Calculated properties

crystal & symmetry & case & theory & remark & result \\
\hline
skippenite (Bi$_2$TeSe$_2$) & R$\bar{3}$m, no. 166 & fluorine-on-tellurium substitution & r2SCAN+rVV10 with HSE06 band edges & - & 0–0 transition energy for hole capture starting from charge state -1 0.65 eV; Franck-Condon shift d$_{FC}$ for capture of a hole by a center of charge -1 0.35 eV; mean phonon energy of the q → q + 1 hole-capture transition with q = -1 12 meV; lower-bound Huang-Rhys factor for capture of a hole by the defect with charge -1 28.9; classical hole capture barrier from the configuration coordinate diagram (initial charge -1) 0.07 eV \\
orthorhombic Cd$_4$Se$_3$S & Pmn2$_1$, no. 31 & sulfur self-interstitial & r2SCAN+rVV10 with HSE06 band edges & - & ZPL energy for electron capture by the +1 charge state 1.33 eV; relaxation energy for electron capture in charge state +1 0.33 eV; mean energy of the phonons coupled to electron capture by a center of charge +1 20 meV; Huang–Rhys factor S (lower bound, electron capture, q = +1) 16.6; classical activation energy for non-radiative electron capture by a centre of charge +1 0.76 eV; peak emission energy E$_{em}$ for electron capture at charge +1 (if radiative) 1.00 eV \\
cubic NaBa$_4$Sb$_3$O$_{12}$ & Im$\bar{3}$m, no. 229 & sodium antisite on the barium site & r2SCAN with HSE06 band edges & further charges may be stable & ZPL energy for electron capture by the 0 charge state 2.79 eV; relaxation energy for electron capture in charge state 0 0.98 eV; mean energy of the phonons coupled to electron capture by a center of charge 0 56 meV; Huang–Rhys factor S (lower bound, electron capture, q = 0) 17.3; classical activation energy for non-radiative electron capture by a centre of charge 0 0.84 eV; peak emission energy E$_{em}$ for electron capture at charge 0 (if radiative) 1.81 eV \\
strontium cobalt tantalum oxide (Sr2CoTaO6) & Fm-3m, no. 225 & Vac_Sr center & r2SCAN with HSE06 band edges & further charges may be stable & ZPL energy for electron capture by the -1 charge state 3.47 eV; relaxation energy for electron capture in charge state -1 0.59 eV; mean energy of the phonons coupled to electron capture by a center of charge -1 85 meV; Huang–Rhys factor S (lower bound, electron capture, q = -1) 6.9; classical activation energy for non-radiative electron capture by a centre of charge -1 3.49 eV; peak emission energy E$_{em}$ for electron capture at charge -1 (if radiative) 2.88 eV \\
monoclinic LaBO$_3$ & - & silicon-on-boron substitution & r2SCAN with HSE06 band edges & - & 0–0 transition energy for hole capture starting from charge state -1 3.63 eV; Franck-Condon shift d$_{FC}$ for capture of a hole by a center of charge -1 1.40 eV; mean phonon energy of the q → q + 1 hole-capture transition with q = -1 67 meV; lower-bound Huang-Rhys factor for capture of a hole by the defect with charge -1 20.8; classical hole capture barrier from the configuration coordinate diagram (initial charge -1) 0.89 eV; luminescence band maximum for radiative capture of a hole by the defect with charge -1 2.23 eV \\
orthorhombic Si$_2$Se & Cmcm, no. 63 & bromine-on-selenium substitution & r2SCAN+rVV10 with HSE06 band edges & - & 0–0 transition energy for hole capture starting from charge state 0 0.32 eV; Franck-Condon shift d$_{FC}$ for capture of a hole by a center of charge 0 0.35 eV; mean phonon energy of the q → q + 1 hole-capture transition with q = 0 25 meV; lower-bound Huang-Rhys factor for capture of a hole by the defect with charge 0 14.3; classical hole capture barrier from the configuration coordinate diagram (initial charge 0) 0.00 eV \\
orthorhombic Ca$_2$MgAs$_2$ & Cmc2$_1$, no. 36 & arsenic self-interstitial & r2SCAN+rVV10 with HSE06 band edges & further charges may be stable & ZPL energy for electron capture by the +1 charge state 1.07 eV; relaxation energy for electron capture in charge state +1 0.55 eV; peak emission energy E$_{em}$ for electron capture at charge +1 (if radiative) 0.53 eV; PL FWHM (300 K, electron capture, initial charge +1) 0.41 eV \\
2H ε-GaSe & - & antimony-on-selenium substitution, 2i site at (2/3, 1/3, 0.15) & r2SCAN+rVV10 with HSE06 band edges & - & ZPL energy for electron capture by the 0 charge state 1.63 eV; relaxation energy for electron capture in charge state 0 0.25 eV; mean energy of the phonons coupled to electron capture by a center of charge 0 19 meV; Huang–Rhys factor S (lower bound, electron capture, q = 0) 13.2; classical activation energy for non-radiative electron capture by a centre of charge 0 1.92 eV; peak emission energy E$_{em}$ for electron capture at charge 0 (if radiative) 1.38 eV \\